Crystal & Symmetry & System & Theory & Remark & Result \\
\hline
gaseous (hexafluoroacetylacetonato)(vinyltrimethylsilane)copper (Cu(hfac)(vtms)) & - & F atom (bonded to C; one of 6 alike), isolated molecule & PBEsol ΔSCF on r2SCAN+rVV10 geometries & its lab check passed, but lacked some of these elements & F 1s core-electron binding energy (CEBE) relative to vacuum after calibration to a single measured line 693.84 eV; F 1s XPS chemical shift referenced to the F atom bonded to H in the free HF molecule -0.47 eV \\
HF-mediated Si–O bond scission in the SiO$_2$ model cluster Si(OSiH$_3$)$_2$(OH)-OSiH$_3$ in water & - & 3 further explicit waters, etchant at 1 mol/L, associative path & LC-ωPBE-D3(BJ)/SMD//B3LYP-D4 & this method missed its lab check & G$_{rel}$ of the reactant complex (RC) at 25 °C, with the infinitely separated reactants set to zero 26.0 kJ mol⁻¹; first transition-state Gibbs energy referenced to infinitely separated reactants (silicon–fluorine bond formation and 2 hydrogen transfers, 25 °C) 62.5 kJ mol⁻¹; ΔG for forming the first intermediate, an adduct, from the separate reactants at 25 °C 53.6 kJ mol⁻¹; G(INT2, adduct) − G(separated reactants) at 25 °C 46.2 kJ mol⁻¹; Gibbs free energy of the product complex relative to the separated reactants at 25 °C 20.3 kJ mol⁻¹ \\
InGaZnO$_4$ (amorphous, quench rate = 270 K/ps) & - & Ga atom (bonded to 4 O; 3.96 Å from the defect) at an O vacancy (charge 0; the missing O was bonded to 2 In, 1 Ga and 1 Zn; nearest metals Ga at 1.5 Å, Zn at 2.2 Å, In at 2.3 Å, In at 2.8 Å and Ga at 3.3 Å) & r2SCAN & such values missed their lab check; a learned potential made the glass; the sign means little, as η is near 1 & ⁷¹Ga quadrupolar coupling constant C_Q 11.9 MHz; quadrupole asymmetry parameter η 0.93 \\
substitutional nitrogen impurity (N_O) in an amorphous oxide of Ga and Zn in the atomic ratio 1:1 & - & charge +1, as N bonded to an O, with O bonded to Ga at 1.93 Å, Zn at 2.32 Å, Zn at 2.43 Å, and N bonded to Ga at 1.90 Å, Ga at 1.97 Å, Zn at 2.02 Å & r2SCAN & a learned potential made the glass & O-N bond length 1.538 angstrom; highest harmonic vibrational frequency of the defect atoms (host fixed) 747 1/cm; Bader effective charge of that O -0.88 e; Bader effective charge of that N -0.92 e \\
bare tungsten(110) & - & reaction Ru(EtCp)2 → Ru(EtCp)* + EtCp* (Ru(EtCp)2 = bis(ethylcyclopentadienyl)ruthenium) at a full inhibitor layer of trimethoxy(propyl)silane (bound by Si(nPr)(OMe)3 → SiC5H13O2* + CH2O* + ½ H2; 2.0 per nm²), 1.48 nm² cell & optB88-vdW//r2SCAN+rVV10 & not checked against measurements; a structure isn't fully relaxed; from a constrained structure, not a true saddle; includes a rearrangement of the surface; the inhibitors move aside, over an unknown barrier & TS energy relative to separated reactants 3.23 eV; surface reaction barrier starting from the adsorbed state 4.53 eV; transition-state destabilization by the inhibitor (positive if raised), inhibited minus uninhibited surface at their respective best sites 5.99 eV \\
α-Al2O3 & R-3c & Mn on Al's site & HSE06 & this method missed its lab check on levels & zero-phonon transition energy for electron capture by the q = 0 defect 4.25 eV; lattice reorganization energy λ (e⁻ capture, initial q = 0) 1.68 eV; average phonon energy ⟨ħω⟩ for electron trapping at a defect of charge 0 87 meV; lower bound on the HR factor for electron capture at charge 0 19.4; classical barrier for nonradiative electron capture in the 0 charge state 0.97 eV; peak photon energy emitted if electron capture by the 0 charge state is radiative 2.56 eV \\
cubic yttrium(III) oxide & Ia$\bar{3}$, no. 206 & Mo on the Y site (MoY), on the 8a site with 6 O neighbours at a mean 2.28 Å & r2SCAN & the spin is unsure & number of unpaired electrons per defect of charge +3 0.0; number of unpaired electrons per defect of charge +2 1; number of unpaired electrons per defect of charge +1 2; number of unpaired electrons per defect of charge 0 3; number of unpaired electrons per defect of charge -1 2; on-site magnetic moment of Mo in the +2 charge state, integrated over the PAW sphere 0.84 Bohr magnetons \\
Y-doped wurtzite Al$_{0.67}$Sc$_{0.33}$N with Y on 2.08% of cation sites & - & stress-free, one quasi-random Al31Sc16YN48 cell, single domain & HSE06 & the same calculation in r2SCAN+rVV10 missed its lab check & d33 piezoelectric coefficient 24.2 pm/V; d31 piezoelectric coefficient -8.7 pm/V; d15 piezoelectric coefficient -2.4 pm/V; d33,f piezo coefficient of a clamped thin film (c-axis direction) 12.65 pm/V \\
isolated system of one neutral boron atom and one neutral gold atom & - & lowest electronic state found, relative to the separate atoms & scalar-relativistic LDA & not checked against measurements & pair potential V(r) at r = 1.1 Å 22.39 eV; pair potential V(r) at r = 1.2 Å 11.47 eV; pair potential V(r) at r = 1.3 Å 4.671 eV; pair potential V(r) at r = 1.4 Å 0.440 eV; pair potential V(r) at r = 1.5 Å -2.142 eV; pair potential V(r) at r = 1.6 Å -3.651 eV \\
first transition state in the aqueous cleavage of the Si-Si bond of Si(AsH2)(SiH3)(OH)-SiH3 (a cluster model of silicon with arsenic) by F⁻ & - & 3 further explicit waters, etchant at 1 mol/L, associative path; at this point: Si-F forms & B3LYP-D4/C-PCM & - & silicon–silicon separation along the bond to the leaving group 2.345 angstrom; abs(ν$_{imag}$) 108 1/cm; Si···F distance for the bond being formed 2.139 angstrom; ∠(incoming group···central atom–leaving group) 87 deg \\
W substituting for In, with H added, near the a-Al$_2$O$_3$/a-In$_3$GaZn$_2$O$_8$ interface & - & 2.5 Å into the amorphous In3GaZn2O8 from interface 1 & r2SCAN & one site in one model; its depth differs with its charge; this method missed its lab check & O–H separation at charge state +4 0.965 angstrom; harmonic O–H stretching wavenumber in charge state +4 3773 1/cm; anharmonic ν̃(O–H) stretch, charge state +4 3604 1/cm; harmonic ν(O-D) at q = +4 2747 1/cm; anharmonic O-D LVM wavenumber, q = +4 2657 1/cm \\
initially bare Ag(100), after adsorbing 18.1 Cl per nm² & - & 1.33 nm² cell & r2SCAN+rVV10 & a rebuilt layer, which a real surface needn't reach & mean net atomic charge (Bader) before modification, surface Ag that gains 2 added Cl neighbours 0.02 e; average Bader charge on surface Ag atoms with 2 added Cl, after surface modification 0.23 e; initial mean bond distance to back-bonded Ag neighbors, intact bonds, for surface Ag that takes up 2 added Cl 2.884 angstrom; average length of the unbroken Ag–Ag back bonds after surface modification, for surface Ag atoms with 2 added Cl attached 2.882 angstrom \\
pristine β-Si$_3$N$_4$(0001) & - & band of the Si-N stretch of N bonded to Hf and two Si (mixed with the Hf-N stretch of N bonded to Hf and two Si; skeletal bend at Si bonded to four N; one mode per cell) at the reacting site after the step Hf(NEtMe)4 → Hf(NEtMe)3* + NEtMe*, 1.5 nm² cell & rev-vdW-DF2 & not checked against measurements; the product may have lower forms; less sure, as it couples to atoms that were held & integrated IR absorption intensity per cell, polarised along the surface normal 56 km/mol \\
clean Si(001)-2×1 & - & band of the Si-Cl stretch of Cl bonded to Si (one mode per cell) at the reacting site after the step SiH3Cl(g) → SiH2Cl* + H* (at the two atoms of one dimer (bare Si and bare Si)), 2.4 nm² cell & r2SCAN+rVV10 & not checked against measurements; this method's intensities are noisy on Si and Ge, and weak ones by twofold or more; the product may have lower forms & integrated IR absorption intensity per cell, polarised along the surface normal 7.1 km/mol \\
clean (001) surface of C54-TiSi$_2$ & - & reaction MoCl5 → MoCl4* + Cl* at a full inhibitor layer of acetylacetone (enol) (bound by Hacac → C5H7O2* + H*; 2.6 per nm²), less one molecule per cell,, 1.57 nm² cell, gas at 10 Pa & transition-state theory on r2SCAN+rVV10 & not checked against measurements; from a constrained structure, not a true saddle; the inhibitors move aside, over an unknown barrier; the slab has a lower form; with estimated vibrations & Arrhenius activation energy for reaction from the adsorbed state (400 °C) 0.44 eV; log10(ν / s⁻¹) of the reaction out of the adsorbed state at 400 °C 13.2; log10 of the first-order rate constant for reaction of the adsorbed species, in s⁻¹, at 400 °C 9.9; log10(forward TOF / s⁻¹) at 400 °C, without the back reaction 4.1 \\
gas-phase reaction Mo(OtBu)4 → Mo(OH)(OtBu)3 + Me2C=CH2 & - & - & transition-state theory on PBE0-D3(BJ)//ωB97M-V & not checked against measurements; the functionals disagree widely; a ground state's spin is unsure; the products need a change of spin & lg(k∞/s⁻¹) at T = 200 °C -9.8; lg(k∞/s⁻¹) at T = 300 °C -5.6; lg(k∞/s⁻¹) at T = 400 °C -2.7 \\
the gas-phase dissociation BH3(NMe3) → BH2(NMe3) + H & - & - & ωB97M-V//ωB97X-D3(BJ) & not checked against measurements & energy required to break the bond at T = 0 K 4.39 eV \\
bixbyite indium sesquioxide & Ia$\bar{3}$, no. 206 & Si on the In site adjacent to N on the O site (SiIn–NO), charge +3, spin 1/2, on the In site with 6 O at a mean 2.19 Å, about C1 symmetry, nucleus: In with 5 O at 2.09 to 2.31 Å, 3.56 Å from the atom with the most spin & PBEsol on HSE06 geometries & - & Voronoi spin population of the atom -0.001 electrons \\
the gas-phase dissociative ionization e⁻ + CuCp(CO) → Cu(CO) + Cp⁺ + 2 e⁻ & - & - & PBE0-D3(BJ)//ωB97X-D3(BJ) & not checked against measurements & minimum energy thermochemically required for the reaction at 0 K 11.93 eV \\
loss of a C atom from CCCC* to give CCC* + C* on an Al-terminated θ-CuAl$_2$(001) slab & - & - & rev-vdW-DF2 & a much lower path may exist & stretched C–C distance of the dissociating bond in the transition state 2.03 angstrom; magnitude of the imaginary vibrational wavenumber at the saddle point, slab kept rigid 178 1/cm; transition-state net Bader charge of the adsorbate -4.56 e; ΔZPE‡ (forward) -0.05 eV \\
Br⁻ + GaH$_2$⁺ ion-pair channel of gas-phase GaH$_2$Br under electron impact & - & - & CCSD(T)//ωB97X-D3(BJ) & not checked against measurements & minimum energy thermochemically required for the reaction at 0 K 7.70 eV \\
a-HfO$_2$ (6.7 OH/nm²) & - & bis(cyclopentadienyl)dimethylhafnium adsorbed on a full inhibitor layer of butanethiol (bound by BuSH + OH* → C4H9S* + H2O; 3.3 per nm²), less one molecule per cell,, 1.19 nm² cell & transition-state theory on r2SCAN+rVV10 & not checked against measurements; one patch of a glass that a learned potential made; with estimated vibrations & activation energy for molecular desorption from the Arrhenius equation at 250 °C 0.70 eV; log10 of the attempt frequency for molecular desorption in s⁻¹ at 250 °C 17.8; log10[k$_{des}$,mol (s⁻¹)] at 150 °C 9.5; log10[k$_{des}$,mol (s⁻¹)] at 250 °C 11.1; log10[k$_{des}$,mol (s⁻¹)] at 350 °C 12.1 \\
process GeH$_2$Br$_2$(g) + e⁻ → GeH$_2$Br(g) + Br⁺(g) + 2e⁻ & - & - & ωB97M-V//ωB97X-D3(BJ) & not checked against measurements & minimum energy thermochemically required for the reaction at 0 K 15.05 eV \\
rhombohedral aluminum trifluoride & - & As on the Al site (AsAl) & HSE06 & - & highest stable charge q 2 e; minimum stable charge q$_{min}$ -3 e \\